Q: What does r²SCAN+rVV10 give for Rb2NaGaAs2 in Ibam?
A: The mean Bader charge (Rb) is 0.72 e, the mean Bader charge (Na) is 0.79 e, the mean Bader charge (Ga) is 0.61 e and the mean Bader charge (As) is -1.42 e.

Task: estimate the r2SCAN meta-GGA result for Gd4Cu2O in I4/mmm.
Answer: nearest neighbours (Gd–O) 2.36 Å and nearest neighbours (Gd–Cu) 2.68 Å

Q: What does r2SCAN meta-GGA give for K2SnO2 in P2_12_12_1?
A: The electron mass (along b) is 1.3 m_e, the electron mass (along a) is 1.4 m_e and the electron mass (along c) is 6.3 m_e.

Q: What does r2SCAN meta-GGA give for LuRh4B4 in P42/nmc?
A: The field gradient Vzz (Lu) is -15.4 ×10²¹ V/m², the field gradient's asymmetry (Lu) is 0.00, the quadrupole coupling size (Lu) is 1303 MHz, the highest NQR line (Lu) is 279 MHz, the field gradient Vzz (Rh) is -3.01 ×10²¹ V/m² and the field gradient's asymmetry (Rh) is 0.44.

Task: estimate the r2SCAN meta-GGA result for ScAu8Al2 in C2/m.
Answer: resistivity times mean free path along worst axis 25.1 ×10⁻¹⁶ Ω m²

Q: What does r²SCAN+rVV10 give for BaInAs in Pnma (remark: metallic, and in good metals electrons carry most of the heat)?
A: The bulk over shear modulus is 1.62, the longitudinal sound speed is 3.58 km/s, the transverse sound speed is 2.08 km/s, the mean sound speed is 2.31 km/s, the Debye temperature is 218 K and the minimum lattice thermal conductivity is 0.43 W/(m K).

Q: What does r²SCAN+rVV10 give for CsCl-type cesium bromide?
A: The distance to the next valence band is 0.00 eV.

Q: What does r²SCAN+rVV10 give for LiHgAsCl6 in C2?
A: The energy above hull is 57 meV/atom, the cohesive energy is 2.58 eV/atom, the density is 3.73 g/cm³ and the formation energy with spin-orbit coupling is -1.097 eV/atom.

Q: What does r2SCAN meta-GGA give for Rb3MnSc2S6 in C2/m?
A: The net magnetic moment is 0.00 μB per atom.

Task: estimate the r2SCAN meta-GGA result for Hf2ZrInC in P4/mmm.
Answer: volume 18.5 Å³ per atom

Task: estimate the r²SCAN+rVV10 result for InSnSe2 in R-3m.
Answer: unscreened plasma energy of free electrons 4.99 eV, least unscreened plasma energy over polarisations 4.93 eV, lowest plasmon 7.25 eV, interband onset 0.52 eV, sunlight absorbed by an opaque piece 49 % and daylight through a 10 nm film 23 %

Task: estimate the r2SCAN meta-GGA result for V3Cr2Ga2 in C2/m.
Answer: net magnetic moment 0.00 μB per atom

Q: What does r²SCAN+rVV10 give for Sr2LaGaO in P4/mmm?
A: The plasma frequency is 1.15 eV, the rms Fermi velocity is 2.55 ×10⁵ m/s, the resistivity times mean free path is 105 ×10⁻¹⁶ Ω m², the lowest plasma frequency is 0.94 eV, the highest plasma frequency is 1.24 eV and the resistivity times mean free path along best axis is 93.5 ×10⁻¹⁶ Ω m².

Q: What does r²SCAN+rVV10 give for Ca11Bi10 in I4/mmm?
A: The states at the Fermi level per eV per atom of its element (Ca 3d) is 0.12, the states at the Fermi level per eV per atom of its element (Bi 6s) is 0.023 and the states at the Fermi level per eV per atom of its element (Bi 6p) is 0.35.

Q: What does r2SCAN meta-GGA give for Cr3NiB3 in Cmcm?
A: The formation energy is -0.34 eV per atom.

Q: What does r2SCAN meta-GGA give for Zr6GaSb2 in P-62m?
A: The volume is 22.0 Å³ per atom.